Calculated properties

1. TiVO4 (#65): GGA-PBE computed band gap 0.00 eV
2. Pb2SeS, freestanding sheet: GGA-PBEsol computed band gap 1.25 eV
3. Ti (titanium) (#191), (0001) surface, 15.8 Å thick film: GGA-PBEsol computed band gap 0.00 eV [measured: bulk Ti (hexagonal): band gap = 0 eV (a metal, no gap)]
4. (10-11) tellurium-I surface, 16.0 Å thick film: HSE06+D3(BJ) computed band gap 0.00 eV [measured: bulk Te (P3121): band gap = 0.33 eV (298 K)]